Computed values

an isolated pair of neutral Rb and Pt atoms, lowest electronic state found, head-on collision, by centre-of-mass energy by scalar-relativistic LDA (remark: not checked against measurements) → distance of closest approach (at 300 eV) 0.947 Å, distance of closest approach (at 1000 eV) 0.706 Å, distance of closest approach (at 3000 eV) 0.517 Å
aqueous Ga-O scission with HF2⁻ as the etching species (GaF2(H2O)-OGa(OH)2(H2O) cluster for Ga2O3), 3 further explicit waters, etchant at 1 mol/L, a path on which the metal first binds the new group by PBE0-D3(BJ)/SMD//B3LYP-D4 (remark: this method missed its lab check; the metal has fewer neighbors than in many solids, so may react far more easily than its film; the metal may hold too few waters; ωB97M-V's barriers on metals are below measured ones; forms with a further bridge, which can be much lower, were left out) → Gibbs energy barrier at 25 °C (largest rise from the reactants or any minimum reached first) 20.0 kJ/mol, log10 of the Eyring rate per bond in s⁻¹ (25 °C, 1 mol/L of etchant) 9.3
a-HfO2 with a surface OH coverage of 6.7 per nm², reaction [C2H5O]* + Hf(NMe2)4 → NMe2* + [C2H5O]Hf(NMe2)3 (Hf(NMe2)4 = tetrakis(dimethylamido)hafnium) at a full inhibitor layer of ethanol (bound by EtOH + OH* → C2H5O* + H2O; 5.9 per nm²), less one molecule per cell,, 1.19 nm² cell, gas at 10 Pa by transition-state theory on optB88-vdW//r²SCAN+rVV10 (remark: not checked against measurements; a higher saddle may lie on the way; an unconfirmed saddle; one patch of a glass that a learned potential made; with estimated vibrations) → log10 of the rate constant of the reaction from the adsorbed state in s⁻¹ (250 °C) -15.5
the gas-phase dissociation ZrHCl2 → ZrHCl + Cl by ωB97M-V//ωB97X-D3(BJ) (remark: not checked against measurements) → bond dissociation energy at 0 K 5.34 eV
gas-phase reaction Ga(CH2Ph)Cl2 → GaCl2 + CH2Ph by a collision-limit estimate on ωB97M-V//PBE0-D3(BJ) (remark: not checked against measurements) → log10 of an upper bound on the high-pressure rate constant in s⁻¹ (200 °C) -9.3, log10 of an upper bound on the high-pressure rate constant in s⁻¹ (300 °C) -4.2, log10 of an upper bound on the high-pressure rate constant in s⁻¹ (400 °C) -0.7
isolated La⁰–Au⁰ atom pair, lowest electronic state found, head-on collision, by centre-of-mass energy by scalar-relativistic ωB97M-V (remark: not checked against measurements) → distance of closest approach (at 1 eV) 2.047 Å, distance of closest approach (at 3 eV) 1.949 Å, distance of closest approach (at 10 eV) 1.758 Å, distance of closest approach (at 30 eV) 1.531 Å, distance of closest approach (at 100 eV) 1.266 Å, distance of closest approach (at 300 eV) 1.029 Å
In-Ga-Zn oxide (amorphous, 10:1:1 metal atomic ratio), O atom (bonded to 4 In; 3.93 Å from the defect) at an O vacancy (charge 0; the missing O was bonded to 4 In; nearest metals In at 2.0 Å, In at 2.0 Å, In at 2.5 Å, In at 3.0 Å and Zn at 3.4 Å) by r2SCAN (remark: such values missed their lab check; a learned potential made the glass; it may ionize in a larger cell) → quadrupole coupling C_Q of ¹⁷O -2.06 MHz, field-gradient asymmetry η 0.79
In at the Cu(111)/TaN(0001) coincidence interface with Ta-terminated WC-type TaN, most stable interstitial site, one solute atom per 0.66 nm², matched at 4:3 surface cells, rotated by 30°, TaN strained by -0.6% and -0.6% by r2SCAN (remark: not checked against measurements; an idealized interface, with no sites tried inside the TaN) → segregation energy from a substitutional site in bulk Cu (negative if bound) 1.22 eV
α-cristobalite SiO2(101) surface with 4.9 single silanol groups per nm², band of the antisymmetric Mo-Cl stretch of Cl bonded to Mo (one mode per cell) at the reacting site after the step O-MoCl4* + NH3 → O-MoCl3(NH2)* + HCl (earlier: MoCl5 binds at O-H and loses Cl as HCl), 1.6 nm² cell by rev-vdW-DF2 (remark: not checked against measurements; the product may have lower forms) → infrared intensity (per cell, field normal to the surface) 0.4 km/mol
AlN in P6_3mc, ordered alloy with antimony at a site fraction x = 1/8 on the nitrogen sublattice, wurtzite structure, neutral Al8N7Sb cell of symmetry P3m1, in tension along [0001], other stresses relaxed by r2SCAN → volume change (at 1% tensile strain) 0.6 %, volume change (at 2.5% tensile strain) 1.6 %, volume change (at 5% tensile strain) 3.3 %, volume change (at 7.5% tensile strain) 5.0 %, volume change (at 8.8% tensile strain) 5.8 %, volume change (at 9.4% tensile strain) 6.3 %
amorphous indium gallium zinc oxide (In:Ga:Zn = 1:2:1 in atomic ratio) with interstitial oxygen, at a site where it rests at charge 0 as a peroxide ion, with O bonded to Zn at 2.04 Å, Zn at 2.04 Å, Zn at 2.05 Å, and O bonded to Ga at 2.01 Å, In at 2.20 Å, Fermi level at the conduction band minimum, against ½O2 by HSE06 (relaxed in HSE06) (remark: a learned potential made the glass; not checked against measurements, and a related check on crystals missed; one site in one model; includes a lasting rearrangement of the glass) → formation energy (charge -2) -1.53 eV
reaction AlH(EtCp)* → Al(EtCp)* + H* on Al/Co-terminated CoAl(110) by r²SCAN+rVV10//rev-vdW-DF2 (remark: the same calculation in rev-vdW-DF2 missed its lab check; the slab's lower magnetic state isn't used) → activation barrier from the adsorbed reactant 0.02 eV
rupture of the silicon–carbon bond of the low-k organosilicate model compound SiF3-CH3 by the NH2O⁻ anion in an aqueous medium, 3 further explicit waters, etchant at 1 mol/L, associative path by LC-ωPBE-D3(BJ)/SMD//B3LYP-D4 (remark: this method missed its lab check) → Gibbs energy of the product complex relative to the separated reactants (25 °C) -140.3 kJ/mol
isolated B⁰–Ar⁰ atom pair, lowest electronic state found, relative to the separate atoms by scalar-relativistic Hartree-Fock (remark: not checked against measurements) → interaction energy (0.3 Å apart) 969.4 eV, interaction energy (0.35 Å apart) 675.7 eV, interaction energy (0.4 Å apart) 486.2 eV, interaction energy (0.45 Å apart) 361.3 eV, interaction energy (0.5 Å apart) 277.0 eV, interaction energy (0.6 Å apart) 175.6 eV
overlayer of Ti atoms on TiSi(210) (Si termination, b < c < a), 0.97 nm² cell by rev-vdW-DF2 (remark: not checked against measurements; lies above a mixture of thinner and denser layers in rev-vdW-DF2) → mean formation energy per adsorbate (4.1 per nm², against Ti(s)) 0.70 eV
Ru(0001) (clean surface), reaction Ru(tmm)(CO)3 → Ru(tmm)(CO)2* + CO* (Ru(tmm)(CO)3 = tricarbonyl(trimethylenemethane)ruthenium) at a full inhibitor layer of ethanol (bound by EtOH → C2H5O* + ½ H2; 5.7 per nm²), less one molecule per cell,, 1.57 nm² cell, gas at 10 Pa by transition-state theory on rev-vdW-DF2//r²SCAN+rVV10 (remark: not checked against measurements; from a constrained structure, not a true saddle; the inhibitors move aside, over an unknown barrier; the rate leaves out the wait in a deeper state, so may be far too fast; the top may be a constrained point on the way into the layer; with estimated vibrations) → log10 of the rate constant of the reaction from the adsorbed state in s⁻¹ (250 °C) 5.0
β-Si3N4 in P63/m, La on Si's site, charge -1, La relaxed off the site, like an interstitial beside a vacancy, no free-carrier scattering, 1e20 defects/cm³ by HSE06 (partly with r²SCAN force constants) + T-matrix and Boltzmann transport (remark: the same calculation in r2SCAN missed its lab check on dopants that give free carriers; the defect's scattering is probably a little low; this method makes the pure crystal's conductivity far too high) → lattice thermal conductivity at 300 K (perpendicular to c) 45.5 W/(m K), lattice thermal conductivity at 300 K (along c) 73.6 W/(m K)
amorphous Al2O3 bearing 7.2 fluorine atoms per square nanometer, surface Al atom (bonded to 2 O and F, and to C of the adsorbate; 0.9 Å below the adsorbate-free surface's top heavy atom) beside reacted AlMe3 (split into C2H6Al (on F) and CH3 (on Al)), coverage 0.90 per nm² by PBEsol ΔSCF on r²SCAN+rVV10 geometries (remark: its lab check passed, but had no case like this; one small patch, and a learned potential made the glass; the surface is metastable, as it has a lower form; its calibration, in a metal, may not carry over; other products may be lower) → core-level Al 2p3/2 binding energy (from the vacuum level of the adsorbate-free surface, calibrated to one measured line) 80.51 eV
In-Ga-Zn oxide (amorphous, 1:3:6 metal atomic ratio), O atom (bonded to 2 Ga and 2 Zn; 3.23 Å from the defect) at interstitial H (charge +1; as a hydroxyl; nearest metals Zn at 2.4 Å, Zn at 2.5 Å, Zn at 2.7 Å, Ga at 2.9 Å and In at 2.9 Å) by LAK on r²SCAN geometries (remark: such values missed their lab check; a learned potential made the glass) → quadrupole coupling C_Q of ¹⁷O 2.58 MHz
single Zn atom on freestanding pristine monolayer 1T-SnS2 by r²SCAN+rVV10 (remark: not checked against measurements; may not be converged) → barrier to pass through the sheet from where it lands 3.59 eV
TaI2_ad + H_ad → TaI_ad + HI_ad on TaN(10-11) (ε phase, N-terminated) by RPBE//rev-vdW-DF2 (remark: no saddle, and the path may rise further) → energy of the proposed path's top above the separately adsorbed reactants 2.55 eV
V_O near the interfaces of a HfO2/SiO2 bilayer on Si(001), 2.1 Å into the amorphous SiO2 from interface 3, the second interface of SiO2 with HfO2, total charge 0, reaction: Si-Si + H2 → Si-H + H-Si by HISS (remark: one path at one site in one model; may include a change elsewhere in the stack; not checked against measurements) → energy of the initial state relative to the neutral site alone and H2 in the gas -0.53 eV, energy of the transition state relative to the neutral site alone and H2 in the gas 1.53 eV, energy of the final state relative to the neutral site alone and H2 in the gas -2.30 eV
wurtzite GaN (0001) slab model (space group P63mc, 2 cation layers, no substrate), 2×2 cell, with 3 × (OH⁻ added on the positive face and H⁺ added on the negative face) per 35 Å² cell by r²SCAN+rVV10 (remark: not checked against measurements; sensitive to the arrangement of H; the k-mesh can miss a band edge) → electron affinity (from the bulk band edge, polarization's positive face) 4.53 eV, electron affinity (from the bulk band edge, polarization's negative face) 2.19 eV
reaction 3/2 [RhCl(CO)2]2(g) + 11/4 Si2H6(g) → Rh3Si4(s) + 3/2 SiCl2(g) + 6 CO(g) + 33/4 H2(g) by CCSD(T) with measured sublimation enthalpies and rev-vdW-DF2's formation energy of the solid → reaction enthalpy at 298 K -3.88 eV